1. Al$_4$PtPd$_5$Ca$_2$ (No. 65): TPSS (remark: doubtful: it includes the strain energy of another functional's geometry) energy relative to the composition-weighted average of CaPt$_3$Al$_2$ and CaPd$_3$Al$_2$ in their P6/mmm forms -4.692 meV atom⁻¹
2. Al$_4$Pt$_5$PdCa$_2$ (No. 65): HSEsol energy relative to the composition-weighted average of CaPt$_3$Al$_2$ and CaPd$_3$Al$_2$ in their P6/mmm forms -4.412 meV atom⁻¹